Task: estimate the r2SCAN result for Sr<sub>2</sub>Pd<sub>4</sub>CuSn<sub>3</sub> [P-4m2].
Answer: occupation n_5p per Sn atom 3.0 and DOS-weighted average of E − E<sub>F</sub> over occupied Sn 5p states -2.72 eV

Q: What does r2SCAN give for Gd<sub>4</sub>O<sub>4</sub>(BO<sub>3</sub>)Cl [P2<sub>1</sub>/c]?
A: The largest on-site spin moment (sphere-integrated) is 6.86 Bohr magnetons and the min E(other magnetic orders) − min E(altermagnetic orders) is -0.7 meV per magnetic atom.

Q: What does HSE06 give for Tl<sub>2</sub>ZrSeS<sub>2</sub> [P2<sub>1</sub>/m]?
A: The calculated bandgap is 1.19 eV.

Q: What does r2SCAN give for La<sub>4</sub>Ga<sub>2</sub>Sn<sub>5</sub> [P2/m]?
A: The elastic shear modulus is 40.9 GPa, the Young's modulus is 100 GPa, the Poisson's ratio ν is 0.23, the density is 6.81 g/cm^3, the bulk modulus −V(∂P/∂V) is 60.9 GPa and the universal anisotropic index is 0.16.

Task: estimate the r2SCAN result for LaGa2Al3 [C2/m].
Answer: electric field gradient (EFG) V<sub>zz</sub> at lanthanum nuclei 2.04 ×10²¹ V/m², La-site field-gradient asymmetry parameter 0.73, La quadrupolar coupling constant C<sub>Q</sub> (absolute value) 10.2 MHz and frequency of the uppermost La NQR line 2.05 MHz

Task: estimate the r2SCAN result for Co<sub>5</sub>Ir [Pmmn].
Answer: Co-projected spin moment magnitude from a calculation with spin-orbit coupling 2.03 Bohr magnetons, Ir-projected spin moment magnitude from a calculation with spin-orbit coupling 0.83 Bohr magnetons and total spin moment M<sub>spin</sub> with spin–orbit coupling (SOC) 10.44 μB per formula unit

Q: What does r2SCAN give for La2YCu [P4mm]?
A: The heat of formation is -0.07 eV/atom.

Task: estimate the r2SCAN result for LuMoO<sub>4</sub>Br [P-1].
Answer: occupation n_2p per O atom 4.7, occupied O 2p band center relative to the valence band maximum -3.77 eV, occupation n_4p per Br atom 5.4 and occupied Br 4p band center relative to the valence band maximum -1.32 eV